Simulation summary

a-Ga-Zn-O (cation ratio Ga:Zn = 1:1), O atom (bonded to 1 Ga and 2 Zn; to 1 Ga and 3 Zn without the defect; 3.63 Å from the defect) at interstitial H (charge -1; as a hydroxyl; nearest metals Zn at 2.5 Å, Ga at 2.5 Å, Zn at 2.5 Å, Ga at 2.6 Å and Ga at 3.0 Å) by HSE06 on r²SCAN geometries (remark: such values missed their lab check; a learned potential made the glass; metals trap two of the electrons; includes a lasting rearrangement of the glass; the sign means little, as η is near 1) -> ¹⁷O NMR quadrupolar coupling parameter C_Q 3.31 MHz
rhombohedral Sb2Te3 (R-3m), Pb_Sb, chemical potentials referenced to the elemental phases by HSE06 hybrid DFT (remark: an unsure finite-size correction; not checked against measurements) -> formation energy (E_F = E_g/2) -0.73 eV, defect charge state q (E_F at midgap) -1 e, formation energy (charge -1, Fermi level at VBM) -0.50 eV